Calculated properties

| formula | symmetry | system | theory | remark | result |
|---|---|---|---|---|---|
| MgCoF5 | C2/c | neutral vacancy on the F sublattice (site 3 of 3), 28-atom cell | MS0 | not the ground state | net spin magnetisation per cell 15 μ_B; largest atomic spin magnetic moment 3.237 μ_B |
| CdCrF6 | R-3 | neutral interstitial H atom, 32-atom cell | DFT (PBEsol) | - | net spin magnetisation per cell 9 μ_B; largest atomic spin magnetic moment 1.942 μ_B |
| In3AlP3As | R3m | neutral vacancy on the P sublattice (site 5 of 6), 48-atom cell | DFT (r2SCAN) | doubtful: the moment doesn't fit the electron count, so bands are partly filled on this k-mesh | net spin magnetisation per cell 0.875 μ_B; largest atomic spin magnetic moment 0.157 μ_B |
| NaAuO2 | Cmcm | Co replacing Au, 1 in 8 | DFT (r2SCAN) | - | net spin magnetisation per cell 2 μ_B; largest atomic spin magnetic moment 1.618 μ_B |
| Cs2LiRhCl6 | P-3m1 | S replacing Cl, 1 in 18 | r2SCAN+D3(BJ) | - | net spin magnetisation per cell 1 μ_B; largest atomic spin magnetic moment 0.475 μ_B |
| Pb3O4 | Pbam | Ta substituting for Pb (site 1 of 2), 1 in 12 | r2SCAN+rVV10 | doubtful | net spin magnetisation per cell 0.333 μ_B; largest atomic spin magnetic moment 0.062 μ_B |
| CoAg3C6N6 | P-31m | neutral N antisite on the C site, 32-atom cell | DFT (PBEsol) | - | net spin magnetisation per cell 1 μ_B; largest atomic spin magnetic moment 0.480 μ_B |
| TcCl3 | R-3m | Fe substituting for Tc, 1 in 6 | PBE0-1/3 | doubtful | net spin magnetisation per cell 1 μ_B |
| HfTi2SiO8 | P2 | F replacing O (next to 1 Si), 1 in 16 | DFT (r2SCAN) | - | net spin magnetisation per cell 1 μ_B; largest atomic spin magnetic moment 0.549 μ_B |
| orthorhombic KNbO3 | - | C replacing O (6-fold site), 1 in 18 | AK13 | - | net spin magnetisation per cell 1.998 μ_B |
| B1 PbTe | - | Pd replacing Pb, 1 in 16 | TASK | doubtful | net spin magnetisation per cell 0.482 μ_B; largest atomic spin magnetic moment 0.200 μ_B |
| Sb2Te5 | - | neutral Sb antisite on the Te site (4-fold site) in a sheet, 35-atom cell | SOGGA | doubtful | net spin magnetisation per cell 0.958 μ_B |
| Cd2Zn2SSe3 | Amm2 | neutral vacancy on the Zn sublattice (next to 4 Se), 32-atom cell | r2SCAN+rVV10 | doubtful: the moment doesn't fit the electron count, so bands are partly filled on this k-mesh | net spin magnetisation per cell 1.161 μ_B; largest atomic spin magnetic moment 0.198 μ_B |
| Ga4NP2As | P-4m2 | neutral Ga-on-As antisite, 32-atom cell | MVS | doubtful: the moment doesn't fit the electron count, so bands are partly filled on this k-mesh | net spin magnetisation per cell 0.661 μ_B; largest atomic spin magnetic moment 0.070 μ_B |
| stannite Cu2CdSnS4 | - | Pt replacing Cd, 1 in 4 | DFT (PBEsol) | doubtful: the moment doesn't fit the electron count, so bands are partly filled on this k-mesh | net spin magnetisation per cell 0.667 μ_B; largest atomic spin magnetic moment 0.159 μ_B |
| GdSF | P4/nmm | Cl substituting for S, 1 in 8 | hybrid DFT (HSE06) | doubtful | net spin magnetisation per cell 56.25 μ_B; largest atomic spin magnetic moment 6.877 μ_B |
| CsH2N | P1 | neutral vacancy on the Cs sublattice, 52-atom cell | DFT (PBEsol) | - | net spin magnetisation per cell 1 μ_B |
| CrGa2AlO6 | R3 | Pt replacing Cr, 1 in 4 | DD-r2SCANH | - | net spin magnetisation per cell 10 μ_B; largest atomic spin magnetic moment 2.619 μ_B |
| MgZn5S2Se4 | Cm | neutral vacancy on the Zn sublattice (site 3 of 5), 24-atom cell | vdW-DF2 | doubtful: the moment doesn't fit the electron count, so bands are partly filled on this k-mesh | net spin magnetisation per cell 1.347 μ_B; largest atomic spin magnetic moment 0.291 μ_B |
| SrZrAs2O8 | C2/m | Ge substituting for As, 1 in 6 | DFT (PBEsol) | - | net spin magnetisation per cell 1 μ_B; largest atomic spin magnetic moment 0.486 μ_B |
| thortveitite (Sc2Si2O7) | C2/m | Nb replacing Si, 1 in 8 | optB88-vdW | - | net spin magnetisation per cell 0.999 μ_B; largest atomic spin magnetic moment 0.555 μ_B |
| Mg3Zn5S8 | P3m1 | P substituting for S (site 5 of 8), 1 in 24 | DFT (LDA) | - | net spin magnetisation per cell 1 μ_B; largest atomic spin magnetic moment 0.600 μ_B |
| ReOCl4 | I4 | N replacing O, 1 in 5 | PBEsol+SOC | doubtful: the moment doesn't fit the electron count, so bands are partly filled on this k-mesh | net spin magnetisation per cell 3.725 μ_B; largest atomic spin magnetic moment 0.607 μ_B; maximum absolute m_orb over all atomic sites 0.051 μ_B |
| Ti2HgBr4 | C2/m | neutral Hg antisite on the Ti site, 28-atom cell | DFT (PBEsol) | - | net spin magnetisation per cell 0.000 μ_B |
| Co2In3 | P-3m1 | Ni replacing Co, 1 in 12 | DFT (PBEsol) | doubtful | net spin magnetisation per cell 2.66 μ_B |
| hexagonal diamond Si | P63/mmc | Co substituting for Si, 1 in 36 | r2SCANh | doubtful | net spin magnetisation per cell 1 μ_B; largest atomic spin magnetic moment 0.840 μ_B |
| NiCO3 | R-3c | neutral native C interstitial, 40-atom cell | PBEsol+U | not the ground state | net spin magnetisation per cell 16 μ_B; largest atomic spin magnetic moment 1.750 μ_B |
| V2IrCoSi2 | Pm | neutral vacancy on the vanadium sublattice (site 4 of 8), 48-atom cell | DFT (LDA) | - | net spin magnetisation per cell 0.925 μ_B; largest atomic spin magnetic moment 0.320 μ_B |
| K2NaTa3O9 | P-3m1 | neutral Ta vacancy (site 1 of 2), 45-atom cell | DFT (PBEsol) | - | net spin magnetisation per cell 1 μ_B; largest atomic spin magnetic moment 0.141 μ_B |
| B3 ZnO | - | Ag replacing Zn, 1 in 16 | optB88-vdW | doubtful: the moment doesn't fit the electron count, so bands are partly filled on this k-mesh | net spin magnetisation per cell 0.837 μ_B; largest atomic spin magnetic moment 0.202 μ_B |
| ScZn2BiO6 | R3 | In replacing Zn (site 2 of 2), 1 in 8 | DFT (r2SCAN) | doubtful | net spin magnetisation per cell 0.343 μ_B; largest atomic spin magnetic moment 0.018 μ_B |
| MgCd5Te6 | P2 | neutral native Mg interstitial, 24-atom cell | DFT (LDA) | doubtful | net spin magnetisation per cell 0.000 μ_B |